First-principles data

Crystal & Space group & Case & Theory & Remark & Result \\
\hline
Ti(C$_{2}$H$_{5}$)Cl$_{3}$* dissociation to Ti(C$_{2}$H$_{4}$)Cl$_{3}$* + H* on the (110) face of the γ phase of TiAl, Al-terminated & - & - & harmonic transition-state theory on rev-vdW-DF2 & this method missed its lab check on barriers; further bonds break past the saddle & log10 of the rate constant of the forward reaction in s⁻¹ at 200 °C 4.6; log10 of the rate constant of the forward reaction in s⁻¹ at 300 °C 6.1; log10 of the rate constant of the forward reaction in s⁻¹ at 400 °C 7.2; log10 of the reverse rate coefficient in s⁻¹ per surface site at 300 °C, for unit coverages of the reacting species 6.2 \\
fluorinated m-HfO$_{2}$($\bar{1}$11) with 18.3 F/nm² & - & ligand transfer F* + AlCl(CH3)2 → CH3* + AlFCl(CH3), which hands CH3 to a top Hf atom (originally bonded to 5 F and 3 O), 1.31 nm² surface cell & r²SCAN+rVV10 & other bonds change too; the starting site has a lower form; the surface is metastable, as it has a lower form & new C–Hf bond length in the product 2.19 Å \\
amorphous oxide with a metal composition of In:Ga:Zn = 1:3:2 & - & Ga atom (bonded to 4 O; 3.04 Å from the defect) at an O vacancy holding one H (charge +1; as H on metal; the missing O was bonded to 1 Ga and 3 Zn; nearest metals Ga at 1.7 Å, Zn at 2.1 Å, Zn at 2.1 Å, Zn at 2.3 Å and Ga at 3.0 Å) & HSE06 on r²SCAN geometries & such values missed their lab check; a learned potential made the glass & nuclear quadrupole coupling constant C_Q of ⁷¹Ga 16.1 MHz \\
amorphous oxide with a metal composition of In:Ga:Zn = 2:1:2 & - & O atom (bonded to 3 In; 3.25 Å from the defect) at an O vacancy holding one H (charge -1; as H on metal; the missing O was bonded to 3 In and 1 Ga; nearest metals Ga at 1.6 Å, In at 2.2 Å, In at 2.4 Å, In at 2.5 Å and Ga at 3.4 Å) & HSE06 on r²SCAN geometries & such values missed their lab check; a learned potential made the glass; the structure isn't a minimum in HSE06; it may ionize in a larger cell; metals trap two of the electrons, and in HSE06 such forms are almost never as stable as charge +1 & nuclear quadrupole coupling constant C_Q of ¹⁷O 5.70 MHz \\
amorphous Al2O3 with 7.2 OH per nm² & - & reaction triazole* → triazole at a full inhibitor layer of 1,2,4-triazole (bound by triazole + OH* → C2H2N3* + H2O; 2.7 per nm²), 1.11 nm² cell & HSE06-D3(BJ)//r²SCAN+rVV10 & r2SCAN+rVV10 missed its lab check on layers' densities and losses; one patch of a glass that a learned potential made; the saddle may be that of another motion; the slab has a lower form & activation energy (E$_{act}$) 0.73 eV \\
(Mg, Si)-codoped w-AlN with Mg on 16.7% and Si on 16.7% of cation sites & - & (0001) growth plane, -1% biaxial strain, disorder represented by a single quasi-random Al$_{32}$Mg$_{8}$Si$_{8}$N$_{48}$ supercell & r²SCAN+rVV10 & - & mean Born effective charge of aluminum at right angles to the c axis 2.55 e; mean Z*$_{zz}$ of Al (z ∥ c) 2.69 e; mean Born effective charge of magnesium at right angles to the c axis 1.82 e; mean Z*$_{zz}$ of Mg (z ∥ c) 1.96 e; mean Born effective charge of silicon at right angles to the c axis 3.09 e; mean Z*$_{zz}$ of Si (z ∥ c) 3.17 e \\
α-cristobalite SiO2(101) with 4.9 F per nm² & - & etch step (*O)2SiF2 + COF2(g) → (*O)SiF3 + *OCOF (COF2 breaking the Si-O back bond; once the site has reacted with 1 HF), 1.63 nm² cell & r²SCAN+rVV10 & - & vacuum-aligned HOMO level of the starting slab -9.26 eV; slab LUMO energy vs. vacuum before the reaction step -2.27 eV; difference in outward supercell dipole between the transition state and the starting surface (TS minus surface) -0.19 e Å \\
amorphous oxide with a metal composition of In:Ga:Zn = 3:1:2 & - & O atom (bonded to 1 Ga and 3 Zn; 3.40 Å from the defect) at interstitial H (charge +1; as a hydroxyl; nearest metals Zn at 2.4 Å, In at 2.7 Å, In at 2.7 Å, In at 2.7 Å and Ga at 3.4 Å) & r2SCAN meta-GGA & not checked against measurements; a learned potential made the glass; without the cell's charged background, about 0.2 eV higher per unit of positive charge; with the core hole its sign may differ & initial-state O 1s binding energy relative to the average for oxygen in the defect-free film 0.56 eV; ΔE$_{B}$(O 1s, initial state) with respect to the same site in the defect-free cell 0.03 eV \\
sublimation In2(NMe2)4(Me)2(s) → In2(NMe2)4(Me)2(g) & - & hypothetical P21/c molecular crystal with the packing of its Ga counterpart, primitive cell with Z = 4, disorder represented by an ordered model & r²SCAN+rVV10//rev-vdW-DF2 & the same calculation in rev-vdW-DF2 missed its lab check on differences between like compounds; the real compound may be bridged, and far less volatile & energy of sublimation in the static-lattice approximation 122.4 kJ mol⁻¹; Δ$_{sub}$H at 298 K (approximated by static Δ$_{sub}$E − 2RT) 117.4 kJ mol⁻¹ \\
CF$_{3}$C(O)CO* → CC(CF$_{3}$)O* + O* on Rh(211) & - & - & RPBE//rev-vdW-DF2 & not checked against measurements & surface reaction energy ΔE, each adsorbate in its own cell -0.39 eV \\
gas-phase dissociation Si(SiMe3)Cl2 → SiCl2 + SiMe3 & - & - & B2GP-PLYP-D3(BJ)//ωB97X-D3(BJ) & not checked against measurements & bond cleavage energy at 0 K 1.85 eV \\
wurtzite AlN & - & hydrogen on the nitrogen site, 1E20 defects/cm3 of charge -2, H shifted off its lattice site (interstitial-like, adjacent vacancy), no phonon scattering by carriers, direction-averaged & r²SCAN + T-matrix and Boltzmann transport & this method missed its lab check on dopants that give free carriers; its structure depends on the supercell's size & κ$_{L}$ (300 K, defect mass perturbation only) 325 W m⁻¹ K⁻¹ \\
the reaction MoO2Cl2* + B* → MoO2Cl* + BCl* on Mo(110) precovered with 23.2 B per nm² & - & 1.12 nm² cell & optB88-vdW//rev-vdW-DF2 & the same calculation in rev-vdW-DF2 missed its lab check on clean surfaces' barriers; the barrier may be far too high, as the path may not begin at the reactant's lowest pose & E$_{a}$ relative to separately adsorbed reactants 2.33 eV \\
solid Zr(C8H16NO)4 (C8H16NO has SMILES CC(C)N=C([O-])C(C)(C)C) & - & molecular crystal, space group Cc, 2 formula units per primitive cell & rev-vdW-DF2 & this method missed its lab check on differences between like compounds; probably too high, as the crystal has no thermal expansion or disorder & Δ$_{sub}$S at 298 K and 1 bar 257 J/(mol K) \\
TiN(100) at zero adsorbate coverage & - & etch step *Ti + *NH2 + HF(g) → *Ti-F + NH3(g) (HF turning NH2 into NH3; once the site has reacted with 2 HF), 1.16 nm² surface cell & r²SCAN+rVV10 & not checked against measurements & energy of adsorption before the reaction step (negative if bound) -0.72 eV; overall reaction energy, separated reactants to separated products -0.64 eV; energy of the separated products relative to the separated reactants, at the most favourable site found -0.75 eV \\
bare Mo(110) versus amorphous Si$_{3}$N$_{4}$ with 4.3 NH$_{2}$ and 4.3 NH per nm² & - & initial uptake of MoCl5 after the inhibitor C6H6 (100 Pa; a layer with a one-molecule gap in each cell wherever it stays), precursor pressure of 10 Pa & transition-state theory on rev-vdW-DF2//r²SCAN+rVV10 (no better than guessing on published processes) & this method missed its lab check on sticking probabilities; first steps on ideal surfaces, not a film's selectivity; one patch of a glass that a learned potential made; the slab has a lower form; this approach missed its lab check on selectivity; uptake on Mo(110) may be too high; uptake on Si3N4 may be too high & log10 of the uptake rate ratio of Mo(110) to Si$_{3}$N$_{4}$ at 250 °C 0.0; log10 of the uptake rate ratio of Mo(110) to Si$_{3}$N$_{4}$ at 400 °C 0.5 \\
In(C$_{7}$H$_{3}$NO$_{4}$)(H$_{2}$O)$_{4}$⁺ (aq) & - & pentagonal bipyramidal, singlet, ligand bound by 2 carboxyl O and 1 ring N; ligand, in any protonation state: dipicolinate & B3LYP-D4/C-PCM with no outer waters & - & In-N(ring) coordination bond length 2.243 Å; d(In–O_carboxyl) 2.263 Å; r$_{min}$(In–O$_{water}$) 2.233 Å; maximum In–O(water) bond length 2.288 Å \\
TiSi2 & Fddd & randomly placed P atoms on Si sites, 6.2 per 100 lattice sites, or 9% of the Si sites, atoms at rest, averaged over directions & PBEsol + Kubo-Greenwood & not checked against measurements; the extrapolation to zero broadening is over 20% unsure & residual resistivity ρ$_{0}$ 10.3 micro-ohm cm; concentration-normalised residual resistivity of the defects 1.7 μΩ cm per % of sites \\
the gas-phase abstraction Ru(cymene)(chd) + H → Ru(cyclo[C(CH(CH3)2)CHCHC(CH2)CHCH])(chd) + H2 & - & chd: 1,3-cyclohexadiene, cymene: p-cymene & ωB97X-D3(BJ) & - & length of the first reactant's carbon–hydrogen bond undergoing reaction 1.10 Å; Mayer bond order (MBO) of the reactive C–H bond in the first reactant 0.96; Hirshfeld partial charge on the Ru atom of the first reactant 0.32 e; Hirshfeld charge of the reaction-site C atom in the first reactant -0.11 e \\
amorphous Ta2O5 with 4.7 OH per nm² & - & reaction O-H* + Ru(EtCp)2 → O-Ru(EtCp)* + EtCpH (Ru(EtCp)2 = bis(ethylcyclopentadienyl)ruthenium), 1.27 nm² cell & HSE06-D3(BJ)//r²SCAN+rVV10 & r2SCAN+rVV10 missed its lab check on barriers; one patch of a glass that a learned potential made; the slab has a lower form & surface reaction barrier starting from the adsorbed state 1.72 eV; apparent barrier (transition state vs. separated reactants) 0.10 eV \\
Mg atom inserted into amorphous Si$_{2}$N$_{2}$O & - & defect charge +1, energetically preferred site of each cell, arithmetic mean over cells & r2SCAN meta-GGA & a learned potential made the glass; the guest binds to a flaw of the glass in some cells; charge or spin leaves the guest in some cells & net atomic charge of Mg from Bader analysis 1.76 e; total magnetization 1 Bohr magnetons \\
isolated neutral K–Cd atom pair & - & lowest-energy electronic solution found, classical scattering integral over the repulsive part of the pair potential, energy as E$_{CM}$ & scalar-relativistic CCSD(T) & not checked against measurements & momentum-transfer cross section at 100 eV 4.35 Å²; momentum-transfer cross section at 300 eV 2.56 Å²; momentum-transfer cross section at 1000 eV 1.37 Å²; momentum-transfer cross section at 3000 eV 0.677 Å² \\
Si-precovered Ru(0001) (15.7 Si per nm²) with adsorbed SiCl$_{2}$ & - & surface cell area 1.02 nm² & rev-vdW-DF2 & the layer is metastable & net Bader charge of the adsorbate -0.01 e; adsorbate-induced work function change 0.06 eV; highest adsorbate normal-mode frequency (harmonic approximation) 522 1/cm \\
gaseous SF3Br⁺ & - & doublet, cation of: bromotrifluorosulfur & ωB97X-D3(BJ) & - & ZPVE 0.282 eV; lowest harmonic vibrational frequency 90 1/cm; highest harmonic frequency ω$_{max}$ 987 1/cm \\